Simulation summary

## 1T-HfS2 [P-3m1], interstitial W
r2SCAN+rVV10 results
remark: this charge state isn't settled
nearest-neighbour W–S distance, charge state +4: 2.44 Å
nearest-neighbour W–S distance, charge state +3: 2.48 Å
nearest-neighbour W–S distance, charge state +2: 2.49 Å
nearest-neighbour W–S distance, charge state 0: 2.50 Å

## 2H-MoS2, W interstitial defect
r2SCAN+rVV10 results
nearest-neighbour W–S distance, charge state +3: 2.44 Å
nearest-neighbour W–S distance, charge state -2: 2.20 Å